Calculated properties

Calculations on LiBaBiICl5 (P1) with DD-r²SCANH yield a theoretical Eg of 5.37 eV.